Calculated properties

Q: What does HSEsol give for Ta5GaSi2 (space group Fmmm)?
A: The mean density of states in a window of roughly ±0.4 eV centred on EF is 0.204 states/eV per atom.

Q: What does optB88-vdW give for YCo2Si2 (space group I4/mmm)?
A: The mean density of states in a window of roughly ±0.4 eV centred on EF is 0.629 states/eV per atom.

Q: What does HISS give for RuCu₃Zn₄ (space group P4/mmm, No. 123)?
A: The mean density of states in a window of roughly ±0.4 eV centred on EF is 0.234 states/eV per atom.

Task: estimate the DFT (r2SCAN) result for neutral V_Zr (14-fold site) in Zr₆CoSn₂ (space group P6̄2m, No. 189) (periodic cell with 27 atoms).
Answer: mean density of states in a window of roughly ±0.4 eV centred on EF 0.956 states/eV per atom

Q: What does DFT (r2SCAN) give for a neutral Mo-on-Co antisite (next to 6 Co, 1 Mo, 2 Ni and 3 Ti) in Ti2MoCo6Ni3 (space group R3m) (36-atom cell)?
A: The mean density of states in a window of roughly ±0.4 eV centred on EF is 0.910 states/eV per atom.

Q: What does r²SCAN+rVV10 give for YAgAl₂ (space group C2/m, No. 12)?
A: The mean density of states in a window of roughly ±0.4 eV centred on EF is 0.483 states/eV per atom.

Task: estimate the DFT (r2SCAN) result for MnPtNi₂N (space group P4/mmm, No. 123).
Answer: mean density of states in a window of roughly ±0.4 eV centred on EF 0.708 states/eV per atom, spin polarization P close to the Fermi level -25.09 % and maximum site-projected spin moment 3.324 μB

Q: What does v2-sregTM give for Sb substituting for Sn (next to 1 Ge and 3 Sn) in Sn2GeSi (space group P63mc) (1 in 16)?
A: The mean density of states in a window of roughly ±0.4 eV centred on EF is 0.251 states/eV per atom.

Task: estimate the hybrid DFT (HSE06) result for Y_Sn in NiAs-type AuSn (Y doping level: 12.5%).
Answer: mean density of states in a window of roughly ±0.4 eV centred on EF 0.319 states/eV per atom

Q: What does r²SCAN+SOC give for Sr_Ba (next to 4 Ag and 3 Cu) in Ba₂AgCu (space group Pmc2₁, No. 26) (site fraction 1/16)?
A: The mean density of states in a window of roughly ±0.4 eV centred on EF is 0.668 states/eV per atom.

Q: What does BLYP give for BaIr₂Ga₅ (space group C2/m, No. 12)?
A: The mean density of states in a window of roughly ±0.4 eV centred on EF is 0.441 states/eV per atom.

Task: estimate the DFT-PBEsol result for Pd₆InSb (space group P4/mmm, No. 123).
Answer: mean density of states in a window of roughly ±0.4 eV centred on EF 0.438 states/eV per atom